DFT results

| formula | space group | system | method | remark | ionization energy [eV] |
|---|---|---|---|---|---|
| F8Fe2Hf (110) surface | I-42m | 10.4 Å film | DFT-PBEsol | doubtful: the cell isn't fully relaxed | 5.2 |
| Ag2CaSe4Te (110) surface | Imma | 5.7 Å film | DFT-PBEsol | - | 5.0 |
| antimony sulfide | P-1 | freestanding sheet, 2 layers | SCAN | - | 5.7 |
| Ge2H3Si10 | - | freestanding sheet, with Cl for the outermost H | DFT-HSE06 | - | 6.1 |
| InLiO6Si2 pyroxene (001) surface | - | 7.6 Å film | DFT-r2SCAN | - | 6.3 |
| ordered Cd0.6Zn0.4Te (100) surface | I-4m2 | 8.9 Å film | DFT-HSE06 | - | 5.7 |
| BiClMnS2 (010) surface | Pnma | 5.7 Å film | DFT-HSE06 | not the ground state | 5.6 |
| SrScSb | P4/nmm | (100) surface, 9.0 Å film | MGGAC | - | 3.4 |
| cadmium oxide (0001) surface | P63/m | 7.4 Å film | DFT-r2SCAN | - | 6.0 |
| Ca5MgS6 | C2/m | (010) surface, 5.9 Å film | TASK | - | 3.9 |
| BiLaO2Te (100) surface | I4mm | 8.1 Å film | BEEF-vdW | - | 4.1 |
| BaN2Zr | - | (100)-oriented film, about 10 Å thick, with Sr for the outermost Ba | DFT-r2SCAN | - | 3.0 |
| AlSbTeZn (11-20) surface | R3m | 8.7 Å film | DFT-r2SCAN | - | 5.3 |
| BaSn2Te3 (10-10) surface | P-3m1 | 15.9 Å film | DFT-PBEsol | - | 4.5 |
| SnZrBr6 | R-3 | (11-20) surface, 17.1 Å film | DFT-PBEsol | - | 6.5 |
| potassium aurate (100) surface | Cmcm | 6.5 Å film | DFT-HSE06 | - | 4.8 |
| ordered SnTe0.25S1.75 | P3m1 | freestanding sheet, 1 layer | rVV10 | doubtful | 6.4 |
| O2SrTl2 | R-3m | freestanding sheet, 3 layers | vdW-DF-cx | - | 4.8 |
| Sc3InN4 | Pmmn | (010) surface, 11.3 Å film | DFT-r2SCAN | - | 3.9 |
| CuIrS2 | C2/m | (100) surface, 17.5 Å film | DFT-PBEsol | - | 4.1 |
| FeGeOSe | Pca21 | freestanding sheet, 1 layer | DFT-HSE06 | not the ground state | 5.2 |
| ordered In0.8Ga0.2As (100) surface | I-4 | 14.2 Å film | DFT-r2SCAN | - | 4.8 |
| Bi2MgO4 (010) surface | C2/m | 6.7 Å film | DFT-PBEsol | - | 5.4 |
| Al2As3Ga (10-10) surface | P63mc | 3.5 Å film | DFT-HSE06 | - | 6.0 |
| TlF3 | Pnma | (010) surface, 10.6 Å film | vdW-DF-cx | - | 9.5 |
| Cl4Cu2KTl (010) surface | I222 | 18.4 Å film | SCAN+rVV10 | - | 5.9 |
| BrI2Na3 (010) surface | Immm | 9.4 Å film | DFT-HSE06 | - | 6.5 |
| ordered Cd0.25Zn0.75Te (010) surface | Cm | 10.9 Å film | DFT-r2SCAN | - | 5.4 |
| ordered Mg0.4Cd0.6S (11-20) surface | R-3m | 5.6 Å film | DFT-HSE06 | - | 5.1 |
| AsClTe | - | freestanding sheet | N12 | doubtful | 5.1 |
| Hf4Se8Te2Zr | - | neutral antisite Zr on the Hf sublattice (site 2 of 4) in a sheet, 30-atom cell | sX-LDA | doubtful: the cell may not be fully relaxed | 5.4 |
| Y2Cu2O5 | C2/m | (010) surface, 5.8 Å film | DFT-r2SCAN | - | 4.3 |